ωB97M-V/SMD//B3LYP-D4 gives the first transition state in the aqueous cleavage of the Sn-O bond of Sn(OH)F2-OSn(OH)3 (a cluster model of SnO2) by HF (3 further explicit waters, etchant at 1 mol/L, a path on which the metal first binds the new group; at this point: Sn-F forms) a Sn-O Wiberg bond order (bond to the leaving group) of 0.49, an intrinsic atomic orbital charge on the central Sn of 2.08 e and an intrinsic atomic orbital charge on the leaving O of -0.84 e.